Computed values

[DFT-LDA] antifluorite K2O (Fm-3m), +1.6% uniaxial strain along [111]: static dielectric constant = 7.9; vs experimental value: unstrained K2O (Fm-3m): static permittivity 16 (at 450 MHz)
[DFT (PBEsol)] double perovskite barium yttrium niobate, -2% biaxial strain parallel to (111): static dielectric constant = 68.8; vs experimental value: unstrained Ba2YNbO6 (Fm-3m): static permittivity 33 (at 1 MHz)
[DFT (PBEsol)] Lu2GaAlO6 (R3): static dielectric constant = 15.7
[DFT (PBE)] Ba₂ZrSnO₆ (#225), in the unit cell of Ba₂TiSnO₆: static dielectric constant = 21.3
[r2SCAN+D3(BJ)-ATM] TiO2 (I-42d), on the lattice of SnO2: static dielectric constant = 6.7; vs experimental value: unstrained TiO2 (rutile, P42/mnm): static permittivity 173 (single crystal, along the principal crystal axis)
[r2SCAN meta-GGA] Sc₃InGa₂N₆ (#156): static dielectric constant = 44.0
[PBE+D3(BJ)] ordered W₀.₇₅Mo₀.₂₅S₂ (#187): static dielectric constant = 12.0
[DFT (PBE)] Li₂HOI (#62), +1.8% shear deformation between [100] and [010]: static dielectric constant = 5.0
[DFT (PBE)] delafossite AgTaN₂ (remark: doubtful): static dielectric constant = 148.7
[DFT (PBEsol)] HfPN₃ (#38) (remark: doubtful): static dielectric constant = 13.2
[r2SCAN+D4] zinc-blende MgSe (F-43m): static dielectric constant = 6.6
[DFT (PBE)] ordered In₀.₅Sc₀.₅N (#160) (remark: doubtful): static dielectric constant = 13.6
[DFT (PBE)] YAuO₂ (#194): static dielectric constant = 12.2
[DFT (PBEsol)] 15R-carborundum (#160), +1% (0001) biaxial strain, out-of-plane dimension fixed: static dielectric constant = 10.7; vs experimental value: unstrained SiC (15R, R3m): static permittivity 9.66 (in the basal plane, 300 K)
[PBE+D3(BJ)] cubic dirubidium sulfide, pressure: 2 GPa: static dielectric constant = 5.5
[DFT (PBE)] α-sodium aluminum dioxide (#166), -2.4% biaxial strain parallel to (0001): static dielectric constant = 8.0
[AM05] calcium dichloride (CaCl₂) (#225), +3% biaxial strain parallel to (001): static dielectric constant = 13.9; vs experimental value: unstrained CaCl2 (deformed rutile, Pnnm): static permittivity 10.5
[r2SCAN+D3(BJ)-ATM] mercury monoxide (HgO) (#154), -0.75% [11̄00] uniaxial strain: static dielectric constant = 10.3; vs experimental value: unstrained HgO (Pnma): static permittivity 9.4 (298 K, yellow form, at 100 kHz)
[DFT (PBEsol)] SrSe₂ (#140): static dielectric constant = 11.7
[DFT (PBE)] ordered Sn₀.₅Ge₀.₅Se₂ (#82), +1.5% (001) biaxial strain, out-of-plane dimension fixed: static dielectric constant = 10.3
[DFT (PBE)] ordered Mg₀.₇₅Zn₀.₂₅O (#215), -1.5% biaxial strain parallel to (001): static dielectric constant = 6.7
[DFT (PBEsol)] trizirconium tetranitride (Zr₃N₄) (#220): static dielectric constant = 18.8; vs experimental value: Zr3N4 (amorphous): static permittivity 36 (film, grown by atomic layer deposition)
[DFT (PBEsol)] rosiaite-type lead metaantimonate: static dielectric constant = 16.8
[PBE+D3(BJ)] Be₂AsI (#156): static dielectric constant = 9.2